First-principles data

At the r2SCAN level, YMg$_{3}$Ni$_{8}$ [R3m] shows a bulk modulus of 135 GPa.
According to GW (G0W0 from r²SCAN), ZnGeAsP [I2$_{1}$2$_{1}$2$_{1}$] has a computed band gap of 1.68 eV.
According to r2SCAN, Ni$_{3}$SnTe$_{5}$ [P2/m] has a nearest neighbours (Ni–Te) of 2.53 Å and a nearest neighbours (Ni–Sn) of 2.63 Å.
According to r2SCAN, Ti5Si [Cmmm] has a formation energy of -0.28 eV/atom.
At the r2SCAN level, V$_{3}$FeRu$_{2}$ [P4/mmm] shows an electrons per atom (filled shells, V 3d) of 3.8, a band centre from the Fermi level (filled shells, V 3d) of -2.52 eV, an electrons per atom (filled shells, Fe 3d) of 6.7, a band centre from the Fermi level (filled shells, Fe 3d) of -2.68 eV, an electrons per atom (filled shells, Ru 4d) of 7.3 and a band centre from the Fermi level (filled shells, Ru 4d) of -3.55 eV.
According to r2SCAN, CrIr$_{3}$ [Pm$\bar{3}$m] has a plasma frequency of 7.48 eV, a rms Fermi velocity of 6.55 ×10⁵ m/s, a resistivity times mean free path of 6.19 ×10⁻¹⁶ Ω m² and a spin polarisation of current of 45 %.
At the r2SCAN level, CdReO4F [C2/m] shows an electrons per atom (filled shells, F 2p) of 5.8 and a band centre from the valence band top (filled shells, F 2p) of -0.94 eV.
According to r2SCAN, TiRhIr$_{2}$ [P4/mmm] has a bulk modulus of 297 GPa.
At the r2SCAN level, WCr$_{3}$ [Fm$\bar{3}$m] shows a bulk modulus of 174 GPa.
At the r2SCAN level, Co$_{5}$MnSe$_{8}$ [F$\bar{4}$3m] shows a bulk modulus of 88 GPa.
According to r2SCAN, TiCoCuZn [F$\bar{4}$3m] has a mean Bader basin volume (Ti) of 9.9 Å³, a mean Bader basin volume (Co) of 14.4 Å³, a mean Bader basin volume (Cu) of 14.2 Å³ and a mean Bader basin volume (Zn) of 13.0 Å³.
At the r²SCAN+rVV10 shifted to the HSE06 gap level, K4PtP2S8 [P-1] shows a refractive index at 589 nm (at 38° from a) of 2.05, a refractive index at 589 nm (at 47° from b) of 2.07 and a refractive index at 589 nm (at 40° from c) of 2.30.
According to r2SCAN, Ti$_{8}$Sn$_{2}$Te [C2/m] has an electrons per atom (filled shells, Te 5s) of 1.6, a band centre from the Fermi level (filled shells, Te 5s) of -13.33 eV, an electrons per atom (filled shells, Te 5p) of 4.3 and a band centre from the Fermi level (filled shells, Te 5p) of -5.16 eV.
According to r²SCAN+rVV10, monoclinic Ca2InBiAs [P21/m] has a reflectance (450 nm) of 38 %, a reflectance (550 nm) of 43 %, a reflectance (633 nm) of 51 % and a reflectance (650 nm) of 52 %.
According to r²SCAN shifted to the HSE06 gap, RhSnS [P2$_{1}$/c] has a computed onset above band gap of 0.38 eV, an onset of direct absorption at 10 per μm of 1.20 eV, a direct absorption at 589 nm of 38 per μm and an efficiency of an ideal solar cell 0.5 μm thick by direct absorption of 13.2 %.
According to r²SCAN+rVV10, C$_{9}$H$_{9}$NO$_{4}$ [P$\bar{1}$] has a field gradient Vzz (N) of -2.79 ×10²¹ V/m², a field gradient's asymmetry (N) of 0.14, a quadrupole coupling size (N) of 1.38 MHz and a highest NQR line (N) of 1.08 MHz.